Computed values

As6 Cd2 Gd1 La2 [C2/m]
functional: PBE+U
magnetic moment: 0.00 μB/atom

Cu3 Ni1 [R-3m]
functional: DFT-PBE
magnetic moment: 0.04 μB/atom

Nb1 Se8 Ti2 V1 [Pmmm]
functional: DFT-PBE
magnetic moment: 0.11 μB/atom

Ni1 Ru1 [P4/mmm], on the lattice of RuIr
functional: DFT-PBEsol
magnetic moment: 0.00 μB/atom

Cd1 Mn1 Te2 [P3m1]
functional: PW91
remark: not the ground state
magnetic moment: 1.25 μB/atom

Mn1 Pd1 [P6_3/mmc]
functional: DFT-PBE
remark: not the ground state
magnetic moment: 2.13 μB/atom

Mn1 Pt1 Se2 [P-3m1]
functional: LDA (VWN)
magnetic moment: 0.00 μB/atom

Mg3RhFeO6 [C2/c]
functional: DFT-r2SCAN
magnetic moment: 0.00 μB/atom

Al1 Bi2 Fe1 O6 [R3]
functional: rSCAN
magnetic moment: 0.50 μB/atom

Ruddlesden-Popper La2CoO4 [I4/mmm]
functional: DFT-PBE
magnetic moment: 0.23 μB/atom

Co1 Mo3 [P4/mmm], on the lattice of Fe3Co
functional: DFT-PBE
magnetic moment: 0.31 μB/atom

Mo2 Re1 S5 Se1 [P3m1], +3.6% shear strain between [1-100] and [0001]
functional: PBE+D3(BJ)
magnetic moment: 0.06 μB/atom

Fe1 Rh1 Sc1 [Imma], -3% biaxial strain in the (001) plane
functional: DFT-PBE
magnetic moment: 0.64 μB/atom

Fe9Ga2Ge [I4/mmm]
functional: vdW-DF-cx
magnetic moment: 1.49 μB/atom

Ba5 Mn1 Nb4 O15 [R-3m]
functional: PBE+U
magnetic moment: 0.22 μB/atom

MoPtS3Se [Pm]
functional: DFT-r2SCAN
magnetic moment: 0.00 μB/atom

MnTe [Cmc21], +1.5% uniaxial strain along [010], other dimensions held
functional: vdW-DF2
magnetic moment: 0.00 μB/atom

Fe2 Ni1 Pt3 [P2/m], +1.5% shear strain between [001] and [010]
functional: DFT-PBEsol
magnetic moment: 1.30 μB/atom

Br2 Co1 S2 W1, two-dimensional crystal
functional: DFT (LDA)
remark: doubtful
magnetic moment: 0.12 μB/atom

SrCaVO4 [I4mm]
functional: r2SCAN+rVV10
magnetic moment: 0.14 μB/atom

As1 Mn2 Rb1 Se1 [I-4m2]
functional: DFT (LDA)
remark: not the ground state
magnetic moment: 1.55 μB/atom

R-manganese(IV) oxide
functional: DFT (LDA)
magnetic moment: 0.00 μB/atom

Co1 Cu1 [P-6m2], +1.5% biaxial strain in the (10-10) plane
functional: DFT-r2SCAN
magnetic moment: 0.89 μB/atom

murashkoite (iron(III) phosphide), +3% shear strain between [100] and [001]
functional: DFT-PBEsol
magnetic moment: 0.00 μB/atom